Calculated properties

MnNiZn3Cd3 [Amm2] | LDA (remark: doubtful: it includes the strain energy of another functional's geometry) | ΔE_mix vs. P4/mmm MnNiZn6 and P4/mmm MnNiCd6 80.47 meV atom⁻¹